Computed values

Q: What does DFT-PBEsol give for CsK$_2$Br$_3$ [Immm, No. 71] (pressure: 2 GPa)?
A: The total (electronic + ionic) dielectric constant is 5.1.

Q: What does DFT-PBEsol give for ordered Al$_{0.75}$Ga$_{0.25}$O [C2, No. 5]?
A: The total (electronic + ionic) dielectric constant is 10.8.

Q: What does DFT-r2SCAN give for Li2YSbTe3Se [Pm]?
A: The total (electronic + ionic) dielectric constant is 46.2.

Task: estimate the DFT-PBEsol result for HfTiN$_2$O [I4mm, No. 107] ((110) plane strained biaxially by +1.6%, remaining dimensions unchanged) (remark: doubtful).
Answer: total (electronic + ionic) dielectric constant 29.7